DFT results

formula	space group	case	method	surface energy [J/m²]
Hf2Nb2CN2	Imm2	(100) surface, 6.6 Å film	r2SCAN	1.74